Task: estimate the RPBE result for the (021) facet of orthorhombic MnTi2O4 (space group Pnnm, #58).
Answer: RPBE adsorption energy of H 0.09 eV, RPBE adsorption energy of O -0.19 eV and DFT-RPBE ΔΔE_ads(H − O) 0.28 eV

Q: What does RPBE give for the (103) facet of tetragonal BaPdGa2Ge (space group I4mm, #107)?
A: The RPBE adsorption energy of H is -0.22 eV, the RPBE adsorption energy of OH is -0.97 eV and the relative adsorption energy E_ad(H) − E_ad(OH) at the RPBE level is 0.75 eV.

Q: What does RPBE give for monoclinic Sc6O5 (space group C2/m, #12)?
A: The RPBE adsorption energy of H is -0.42 eV.

Task: estimate the RPBE result for the (0001) facet of hexagonal Sc2MgN (space group P63/mmc, #194).
Answer: RPBE adsorption energy of H -1.29 eV